DFT results

* tetragonal Cu6SbVTe8 (No. 115): DFT-PBEsol formation energy -0.07 eV per atom
* orthorhombic Ta3Ga4 (No. 71): DFT-r2SCAN (remark: doubtful: it includes the strain energy of another functional's geometry) formation energy -0.09 eV per atom
* CuAl2GeO6 (P-3m1): DFT (LDA) (remark: doubtful: it includes the strain energy of another functional's geometry) formation energy -2.21 eV per atom
* orthorhombic Sn2GeSi5 (No. 44): PET-MAD-S 1.6 (machine-learned potential) formation energy 0.13 eV per atom
* trigonal TaMo2S2Se4 (No. 156): HSE06+D3(BJ) (remark: doubtful: it includes the strain energy of another functional's geometry) formation energy -0.90 eV per atom
* Y5CSe4 (I4/m): r2SCAN+SOC formation energy -1.81 eV per atom
* tetragonal W2CoPtNi2 (No. 99): DFT-r2SCAN (remark: doubtful) formation energy 0.05 eV per atom
* C15 PuNi2 (No. 227): MACE-MPA-0 (machine-learned potential) formation energy -0.36 eV per atom
* orthorhombic Mg2Hg3S4Se (No. 44): DFT-PBEsol formation energy -0.65 eV per atom
* tetragonal PtSiGe (No. 82): DFT-PBEsol formation energy -0.41 eV per atom
* trigonal Hf2Zr3N4 (No. 164): PET-OMat-S (machine-learned potential) formation energy -1.65 eV per atom
* orthorhombic MoPd3Rh5 (No. 44): MS-PBEl (remark: doubtful: it includes the strain energy of another functional's geometry) formation energy -0.08 eV per atom
* tetragonal Fe2Co (No. 139): DFT-r2SCAN formation energy -0.18 eV per atom
* tetragonal Ta3Ir4Ag (No. 123): DFT-PBEsol formation energy -0.35 eV per atom
* Pt2CuAl (Cmmm): RPA@r2SCAN formation energy -0.69 eV per atom
* monoclinic Ta3AgAu (No. 8): DFT-HSE06 (remark: doubtful: it includes the strain energy of another functional's geometry) formation energy -0.02 eV per atom